Formula  System  Functional  Remark  EB(Zr 3d5/2) − EB(substrate Zr 3d5/2) [eV]
bare monoclinic ZrO2(-111)  Zr atom (bonded to 3 N, H and 5 C, and to O of the surface) of intact adsorbed ZrCp(NMe2)3, coverage 0.75 per nm²  PBEsol ΔSCF on r2SCAN+rVV10 geometries  its lab check passed, but had no case like this; less sure for a transition metal in a compound  0.11